Simulation summary

Ru2MnS6 [No. 58] was studied in r2SCAN meta-GGA, where its magnetic moment equals 0.0 μB/atom.